Co$_3$AgAl$_4$ in Im-3m, No. 229
functional: DFT-PBEsol
a-axis length: 5.835 angstrom
density ρ: 6.564 g/cm^3
mean nearest-neighbour (NN) spacing: 2.527 angstrom
average bond length from Ag to its 8 closest atoms: 2.527 angstrom